{"formula": "alpha-Ga4GeO8", "case": "Ge_i defect, growth conditions most conducive to defect formation", "xc": "r2SCAN with HSE06 band edges", "remark": "further charges may be stable", "formation energy with Fermi level in mid gap [eV]": 0.07}
{"formula": "orthorhombic Ba2BN2F", "sg": "#62", "case": "O_F defect, growth conditions most conducive to defect formation", "xc": "r2SCAN with HSE06 band edges", "remark": "further charges may be stable", "formation energy with Fermi level in mid gap [eV]": 0.74}
{"formula": "triclinic BaSi7P10", "sg": "#1", "case": "Ba_i defect, growth conditions most conducive to defect formation", "xc": "r2SCAN with HSE06 band edges", "remark": "further charges may be stable", "formation energy with Fermi level in mid gap [eV]": 3.69}
{"formula": "bulk Janus 2H-MoSeS", "case": "Se_S defect, growth conditions most conducive to defect formation", "xc": "r2SCAN+rVV10 with HSE06 band edges", "formation energy with Fermi level in mid gap [eV]": -0.03}
{"formula": "orthorhombic La2S3", "sg": "#62", "case": "P_S defect, 4c position, (x, y, z) = (0.15, 0.25, 0.78), growth chemical potentials minimizing the defect's E_form", "xc": "r2SCAN+rVV10 with HSE06 band edges", "remark": "further charges may be stable", "formation energy with Fermi level in mid gap [eV]": 0.73}
{"formula": "NaLi3SiO4", "sg": "I41/a", "case": "Fe on Li's site, site 16f at 0.0 0.39 0.32, in the growth that favours it most", "xc": "r2SCAN with HSE06 band edges", "formation energy with Fermi level in mid gap [eV]": 1.03}
{"formula": "orthorhombic SrSnO3", "sg": "Pnma", "case": "interstitial O, in the growth that favours it most", "xc": "r2SCAN with HSE06 band edges", "remark": "further charges may be stable", "formation energy with Fermi level in mid gap [eV]": 3.02}
{"formula": "cubic ordered Ga0.875Al0.125Sb", "sg": "#216", "case": "vanadium-on-Ga substitution, 24g site at (0.0, 0.25, 0.25), under growth conditions most favorable to the defect", "xc": "r2SCAN+rVV10 with HSE06 band edges", "remark": "further charges may be stable", "formation energy with Fermi level in mid gap [eV]": 1.35}
{"formula": "monoclinic ZrO2", "sg": "#14", "case": "Na_i defect, growth conditions most conducive to defect formation", "xc": "r2SCAN with HSE06 band edges", "remark": "further charges may be stable", "formation energy with Fermi level in mid gap [eV]": 0.75}
{"formula": "GeIrSe", "sg": "P21", "case": "P on Se's site, site 2a at 0.34 0.26 0.94, in the growth that favours it most", "xc": "r2SCAN with HSE06 band edges", "formation energy with Fermi level in mid gap [eV]": 0.84}
{"formula": "monoclinic Bi2TeO6", "sg": "#14", "case": "Sb_Te defect, chemical potentials set by the host's decomposition products", "xc": "r2SCAN with HSE06 band edges", "formation energy with Fermi level in mid gap [eV]": 0.68}
{"formula": "monazite-type BiPO4", "case": "C_O defect, 4e position (0.35, 0.6, 0.04), grown under conditions most conducive to this defect", "xc": "r2SCAN with HSE06 band edges", "remark": "further charges may be stable", "formation energy with Fermi level in mid gap [eV]": 4.12}
{"formula": "CaIrO3-type MgGeO3", "case": "N_O defect, 8f site at (0, 0.37, 0.56), most favorable growth conditions for the defect", "xc": "r2SCAN with HSE06 band edges", "formation energy with Fermi level in mid gap [eV]": 2.74}
{"formula": "hexagonal Sc2O2S", "sg": "#194", "case": "N_S defect, growth conditions most conducive to defect formation", "xc": "r2SCAN with HSE06 band edges", "formation energy with Fermi level in mid gap [eV]": 2.61}
{"formula": "monoclinic Cu2HgSiSe3S", "sg": "#8", "case": "F_S defect, growth conditions most conducive to defect formation", "xc": "r2SCAN with HSE06 band edges", "formation energy with Fermi level in mid gap [eV]": 1.09}
{"formula": "monoclinic ordered AgInTe0.5Se1.5", "sg": "#5", "case": "V_Ag defect, growth conditions most conducive to defect formation", "xc": "r2SCAN+rVV10 with HSE06 band edges", "formation energy with Fermi level in mid gap [eV]": 0.41}